DFT results

Q: What does DFT (r2SCAN) give for monoclinic Cr$_2$AlGe$_3$ in C2, monoclinic?
A: The formation energy is 0.07 eV/atom.

Q: What does RPBE give for trigonal Mg$_4$W$_3$Mo$_3$O$_{16}$ in P3m1, trigonal (compare: mixture)?
A: The volume in RPBE is 11.58 Å³ per atom and the formation energy in RPBE is -2.053 eV per atom.